{"formula": "TiAl", "sg": "P4/mmm", "case": "L1₀ lattice, sheared in the [1-10] direction on the (110) plane, remaining stresses relaxed", "xc": "r2SCAN", "remark": "run without spin, though a magnetic state lies lower at the highest stress", "shear stress based on instantaneous area at a shear strain γ of 21% [GPa]": 7.68, "shear stress based on instantaneous area at a shear strain γ of 22.5% [GPa]": 7.78, "shear stress based on instantaneous area at a shear strain γ of 24.5% [GPa]": 7.64, "shear stress based on instantaneous area at a shear strain γ of 28% [GPa]": 5.55}
{"formula": "CuBe", "sg": "Pm-3m", "case": "under (112)[-1-11] shear, all other stress components relaxed", "xc": "PBEsol", "shear stress based on instantaneous area at a shear strain γ of 31.5% [GPa]": 4.65}